Calculated properties

La2CuAl [P4/mmm] (-0.5% uniaxial strain along [001]) was studied in vdW-DF-cx, where its average volume per atom equals 24.8 A^3/atom. Within HSE06@PBE, CdB2HfO6 [R-3] (ε_biax = +2.4% in the (0001) plane, all other strains zero) is found to have a computed minimum direct band gap of 5.758 eV.